Calculated properties

Formula	Space group	Functional	ΔH$_{f}$ [eV/atom]	experiment
LiAc$_{2}$Pt$_{4}$Si$_{3}$	P-4m2, #115	r2SCAN	-1.08	-
La$_{3}$Ge$_{4}$Si$_{2}$	C2/m, #12	r2SCAN	-0.68	-
Ca$_{2}$Rh$_{5}$InAs$_{2}$	P4/mbm, #127	r2SCAN	-0.71	-
Nb$_{2}$CoB$_{2}$	Immm, #71	r2SCAN	-0.64	-
PaOI	C2/m, #12	r2SCAN+rVV10	-2.44	-
AgUBr5	C2/c	r2SCAN+rVV10	-1.22	-
SrPb$_{2}$Sb$_{2}$	R-3m, #166	r2SCAN+rVV10	-0.55	-
Ca$_{2}$FePt$_{3}$Si$_{4}$	P-4m2, #115	r2SCAN	-0.86	-
Ba$_{2}$NiCuZn$_{6}$	Fm-3m, #225	r2SCAN	-0.15	-
MgHf4Ru5	P4/mmm	r2SCAN	-0.70	-
LiCrAmF6	P21/c	r2SCAN+U	-3.37	-
Y$_{3}$AgIn$_{3}$Ge$_{2}$	P-62m, #189	r2SCAN	-0.64	-
PbGa$_{2}$Sb$_{2}$O$_{7}$	R32, #155	r2SCAN	-1.62	-
Na$_{2}$AuGa$_{3}$	Cm, #8	r2SCAN	-0.30	-
Cs$_{2}$Pa(BO$_{3}$)$_{2}$	R-3m, #166	r2SCAN	-2.80	-
Y4BBr6	Pbam	r2SCAN+rVV10	-1.75	-
Ba$_{2}$AgGa	P4/mmm, #123	r2SCAN	-0.30	-
RaU(PO4)2	C2/c	r2SCAN+U	-3.14	-
Sc$_{6}$RhAg$_{5}$	Cmmm, #65	r2SCAN	-0.39	-
C$_{16}$H$_{10}$N$_{4}$	C2, #5	r2SCAN+rVV10	0.06	-
CsEuVS$_{4}$	P2$_{1}$/m, #11	r2SCAN+rVV10	-1.63	-
BaSr$_{3}$Ca$_{2}$	Cmcm, #63	r2SCAN	0.07	-
Pd$_{5}$AuIn$_{2}$	I4/mmm, #139	r2SCAN	-0.48	-
NaBaCdAs$_{2}$	C2/m, #12	r2SCAN+rVV10	-0.79	-
NiRhZnGa	Pmmm	r2SCAN	-0.48	-
MgPdPt14	P4/mmm	r2SCAN	-0.17	-
CuAl	P2$_{1}$/m, #11	r2SCAN	-0.17	CuAl (η2, C2/m): formation enthalpy = -39.9 kJ/mol, or -0.207 eV/atom
RbKCdF$_{4}$	I4mm, #107	r2SCAN	-2.75	-
agricolaite (K$_{4}$UO$_{2}$(CO$_{3}$)$_{3}$)	-	r2SCAN	-2.21	-
Rb$_{4}$Y$_{3}$ScTe$_{8}$	R-3m, #166	r2SCAN+rVV10	-1.61	-
Sr$_{2}$Rh$_{2}$As	C2/c, #15	r2SCAN	-0.70	-
CaYCu$_{2}$Sn$_{2}$	P-3m1, #164	r2SCAN	-0.56	-